DFT results

Q: What does AM05 give for MgPb2SnTe4 [P2/m] (remark: doubtful: it includes the strain energy of another functional's geometry)?
A: The heat of formation is -0.44 eV atom⁻¹.